DFT results

| compound | symmetry | case | method | remark | result |
|---|---|---|---|---|---|
| Cu₄SiGeTe₆ | #8 | - | DFT-r2SCAN | - | minimum first-shell distance around Ge 2.604 angstrom; maximum first-shell Ge–neighbour separation r_max 2.739 angstrom |
| ordered BaSi₀.₂₅Ge₀.₇₅ | #8 | - | DFT-r2SCAN | - | minimum first-shell distance around Ge 2.566 angstrom; maximum first-shell Ge–neighbour separation r_max 2.662 angstrom |
| Ag₂YGaGeO₆ | #5 | - | DFT-HSE06 | - | minimum first-shell distance around Ge 1.866 angstrom; maximum first-shell Ge–neighbour separation r_max 1.965 angstrom |
| Ag₂Sn₂SiGeSe₈ | #5 | - | DFT-r2SCAN | - | minimum first-shell distance around Ge 2.369 angstrom; maximum first-shell Ge–neighbour separation r_max 2.373 angstrom |
| La₃Fe₂Ge₄ | #12 | - | DFT-PBEsol | - | minimum first-shell distance around Ge 2.341 angstrom; maximum first-shell Ge–neighbour separation r_max 2.370 angstrom |
| Zr₂Nb₂Ge₃ | #12 | - | DFT-r2SCAN | - | minimum first-shell distance around Ge 2.654 angstrom; maximum first-shell Ge–neighbour separation r_max 2.978 angstrom |
| A15 triniobium germanide | #223 | -0.5% biaxial strain parallel to (111) | DFT-r2SCAN | doubtful: the cells may differ in a second way, such as a distortion that only some of them made, so their differences needn't come from the stated change | minimum first-shell distance around Ge 2.866 angstrom; maximum first-shell Ge–neighbour separation r_max 2.882 angstrom; out-of-plane strain normal to (111) 0.783 % |
| ordered WGe₀.₅Sn₁.₅ | #8 | - | DFT-r2SCAN | - | minimum first-shell distance around Ge 2.728 angstrom; maximum first-shell Ge–neighbour separation r_max 2.992 angstrom |
| CoNi₇Si₂Ge₂ | #6 | - | DFT-r2SCAN | - | minimum first-shell distance around Ge 2.327 angstrom; maximum first-shell Ge–neighbour separation r_max 2.776 angstrom |
| Ge₃Si₄C₃ | #8 | - | DFT-r2SCAN | - | minimum first-shell distance around Ge 1.998 angstrom; maximum first-shell Ge–neighbour separation r_max 2.374 angstrom |
| Mg₂CdGeS₄ | #8 | - | r2SCAN+rVV10 | doubtful: two programs disagree under rev-vdW-DF2 | minimum first-shell distance around Ge 2.462 angstrom |